Formula & Symmetry & System & Theory & Remark & Result \\
\hline
non-crystalline In–Ga–Zn oxide with [In]:[Ga]:[Zn] = 3:1:1 & - & In atom (with a share of the trapped electrons; neighbours O at 2.23, 2.25, 2.28, 2.28 and 2.39 Å; nearest metal Ga at 2.65 Å; 2.62 Å from the defect) at interstitial H (charge -1; as a hydroxyl; nearest metals Ga at 2.4 Å, In at 2.5 Å, In at 2.6 Å, Ga at 2.9 Å and In at 3.1 Å) & HSE06 ΔSCF on r2SCAN geometries & not checked against measurements; a learned potential made the glass; it may ionize in a larger cell; metals trap two of the electrons, and in HSE06 such forms are almost never as stable as charge +1; includes a lasting rearrangement of the glass; without the cell's charged background, about 0.2 eV higher per unit of positive charge & In 3d core-level binding energy shift relative to the In average in the defect-free film -0.51 eV \\
cubic indium monophosphide & F-43m & indium vacancy next to a phosphorus antisite on the indium site (VIn–PIn), charge -1, atom: In with 4 P at 2.52 to 2.60 Å, 4.0 Å from the defect & PBEsol ΔSCF on r2SCAN geometries & such values missed their lab check, which had only other elements; one k-point can split like atoms by about 0.3 eV & In 3d core-electron binding energy shift (ΔCEBE) relative to the pristine lattice -0.50 eV \\
amorphous InZnO_x (In/Zn = 5/1) & - & metal with a share of the trapped electrons at an O vacancy (charge 0) & HSE06 ΔSCF on r2SCAN geometries & not checked against measurements; a learned potential made the glass; most sites may ionize in a larger cell; some sites aren't minima in HSE06; some sites include a lasting rearrangement of the glass & In 3d core-level shift (CLS) averaged over 33 In sites and referenced to the mean In binding energy in the defect-free film -0.28 eV; lowest In 3d chemical shift from the mean indium binding energy in the defect-free film (33 sites where the atom is indium) -0.82 eV; In 3d core-level binding energy shift relative to the In average in the defect-free film (maximum over 33 sites where the atom is In) 0.40 eV; In 3d ΔBE spread (1σ over the 33 selected sites that are In) 0.33 eV; average In 3d chemical shift for indium bonded to 3 O (9 sites, relative to the mean indium binding energy in the defect-free film) -0.22 eV; average In 3d chemical shift for indium bonded to 4 O (17 sites, relative to the mean indium binding energy in the defect-free film) -0.26 eV \\
non-crystalline In–Ga–Zn oxide with [In]:[Ga]:[Zn] = 2:1:3 & - & In atom (with a share of the trapped electrons; neighbours O at 2.09, 2.13, 2.30 and 2.39 Å; nearest metal Zn at 2.49 Å; 4.04 Å from the defect) at interstitial H (charge -1; as a hydroxyl; nearest metals In at 2.3 Å, In at 2.5 Å, Zn at 2.5 Å, Zn at 2.6 Å and Zn at 2.7 Å) & LAK ΔSCF on r2SCAN geometries & not checked against measurements; a learned potential made the glass; metals trap two of the electrons, and in HSE06 such forms are almost never as stable as charge +1; without the cell's charged background, about 0.2 eV higher per unit of positive charge & In 3d core-level binding energy shift relative to the In average in the defect-free film -0.66 eV \\
amorphous InGaZnO4 (a-InGaZnO4) & - & In atom (neighbours O at 2.00, 2.13 and 2.15 Å; H at 1.73 Å; nearest metal Zn at 3.29 Å; 1.73 Å from the defect) at an O vacancy with one H 3.5 Å away (charge -1; as H on metal; the missing O was bonded to 3 In and 1 Zn; the metals nearest to the vacant site are Zn at 1.5 Å, Zn at 1.7 Å, Zn at 1.8 Å, Zn at 2.4 Å and Zn at 3.2 Å) & LAK ΔSCF on r2SCAN geometries & not checked against measurements; a learned potential made the glass; metals trap two of the electrons, and in HSE06 such forms are almost never as stable as charge +1; includes a lasting rearrangement of the glass; without the cell's charged background, about 0.2 eV higher per unit of positive charge & In 3d core-level binding energy shift relative to the In average in the defect-free film -0.18 eV \\
a-Al2O3/a-In3GaZn2O8 stack & - & In atom (bonded to 4 O at 2.08 to 2.16 Å and 1 N at 2.19 Å; bonded to the added N; 6.4 Å into the amorphous In3GaZn2O8 from the interface) at an O vacancy with added N (charge +1; 7.0 Å into the amorphous In3GaZn2O8 from the interface) in a stack & HSE06 ΔSCF & atoms' shifts narrowly missed their lab check; one small model of the interface; includes a wider rearrangement of the stack & ΔEB(In 3d) referenced to the average line position inside the a-In3GaZn2O8 layer without the defect 0.06 eV \\